Calculated properties

Q: What does HSE06 give for a neutral As self-interstitial (As_{i}) in ordered In0.5Ga0.5As0.25Sb0.75 (space group Pm) (simulation box of 32 atoms)?
A: The calculated widest DOS gap near the Fermi level EF is 0.384 eV, the calculated ε(lowest unoccupied) − ε(highest occupied) is 0.384 eV, the total spin moment ms of the cell is 1 μB and the highest spin moment of any atom is 0.186 μB.

Q: What does r²SCAN+D3(BJ) give for a substitutional Br impurity at the F site (Br_{F}) (site 6 of 6) in ZnAs2F12 (space group P-1) (sublattice concentration 1/36)?
A: The calculated widest DOS gap near the Fermi level EF is 2.259 eV and the calculated ε(lowest unoccupied) − ε(highest occupied) is 2.259 eV.

Task: estimate the HSE06 result for a substitutional In impurity at the Mg site (In_{Mg}) in karrooite (magnesium dititanate) (space group Cmcm) (sublattice concentration 1/6) (remark: doubtful: a hybrid seldom loses a moment, so this one has probably kept a false state from its start).
Answer: calculated widest DOS gap near the Fermi level EF 4.419 eV, calculated ε(lowest unoccupied) − ε(highest occupied) 0.000 eV, total spin moment ms of the cell 0.000 μB and highest spin moment of any atom 0.000 μB
Experimentally, undoped MgTi2O5 (pseudobrookite, Cmcm) has a band gap of 3.4 eV.

Q: What does HSE06 give for a substitutional Sn impurity at the As site (Sn_{As}) (site 2 of 4) in BaIn2As2 (space group P2/m) (sublattice concentration 1/16)?
A: The calculated widest DOS gap near the Fermi level EF is 0.271 eV and the calculated ε(lowest unoccupied) − ε(highest occupied) is 0.000 eV.

Q: What does LDA give for Cl substituting for O (site 4 of 5) in Na2H4NiSe2O10 (space group P-1) (1 in 20) (remark: doubtful)?
A: The calculated widest DOS gap near the Fermi level EF is 1.060 eV.

Task: estimate the PBEsol result for a neutral Cl vacancy (V_{Cl}) (next to 1 Mg and 2 Mn) in a sheet of Mg2MnCl6 (simulation box of 27 atoms).
Answer: calculated widest DOS gap near the Fermi level EF 1.136 eV and calculated ε(lowest unoccupied) − ε(highest occupied) 0.557 eV

Task: estimate the PBEsol result for a substitutional Nb impurity at the Zn site (Nb_{Zn}) in chalcopyrite zinc silicon arsenide (doped with 10% niobium).
Answer: calculated widest DOS gap near the Fermi level EF 0.505 eV and calculated ε(lowest unoccupied) − ε(highest occupied) 0.000 eV
As measured, undoped ZnSiAs2 (chalcopyrite, I-42d) has a band gap of 1.7 eV (300 K, direct).

Task: estimate the HSE06 result for ordered In0.25Al0.75N (space group R3m).
Answer: calculated widest DOS gap near the Fermi level EF 2.541 eV and calculated ε(lowest unoccupied) − ε(highest occupied) 2.541 eV

Q: What does r²SCAN+D3(BJ)-ATM give for tantalum(V) oxide (Ta2O5) (space group Cmmm)?
A: The calculated widest DOS gap near the Fermi level EF is 2.693 eV and the calculated ε(lowest unoccupied) − ε(highest occupied) is 2.693 eV.
Measurements on Ta2O5 (phase not stated) find a band gap of 3.9 eV.

Q: What does r²SCANh give for a substitutional Al impurity at the Ga site (Al_{Ga}) in AgCd2GaS2Se2 (space group Pm) (sublattice concentration 1/4)?
A: The calculated widest DOS gap near the Fermi level EF is 0.221 eV and the calculated ε(lowest unoccupied) − ε(highest occupied) is 0.221 eV.

Q: What does LDA give for B5N4P (space group Imm2)?
A: The calculated widest DOS gap near the Fermi level EF is 0.507 eV and the calculated ε(lowest unoccupied) − ε(highest occupied) is 0.507 eV.

Task: estimate the AM05 result for a neutral Ba vacancy (11-fold site) in Ba2SiS4 (space group P21/m) (28-atom cell) (remark: doubtful: the moment doesn't fit the electron count, so bands are partly filled on this k-mesh).
Answer: calculated widest DOS gap near the Fermi level EF 3.209 eV and calculated ε(lowest unoccupied) − ε(highest occupied) 0.000 eV

Task: estimate the DD-r²SCANH result for a substitutional S impurity at the Br site (S_{Br}) in FrMnBr3 (space group P63/mmc) (sublattice concentration 1/18) (remark: not the ground state).
Answer: calculated widest DOS gap near the Fermi level EF 2.786 eV, total spin moment ms of the cell 29 μB and highest spin moment of any atom 4.601 μB

Q: What does HSE06 give for a substitutional Cl impurity at the I site (Cl_{I}) in a sheet of ZrS2I2 (sublattice concentration 1/12)?
A: The calculated widest DOS gap near the Fermi level EF is 2.390 eV and the calculated ε(lowest unoccupied) − ε(highest occupied) is 2.390 eV.

Task: estimate the r²SCAN+rVV10 result for HfSn2PtS8 (space group P3m1).
Answer: calculated widest DOS gap near the Fermi level EF 1.074 eV and calculated ε(lowest unoccupied) − ε(highest occupied) 1.074 eV

Task: estimate the HSE06 result for a substitutional Pd impurity at the Co site (Pd_{Co}) in Be4CoAl (space group F-43m) (sublattice concentration 1/8).
Answer: calculated widest DOS gap near the Fermi level EF 0.393 eV and calculated ε(lowest unoccupied) − ε(highest occupied) 0.000 eV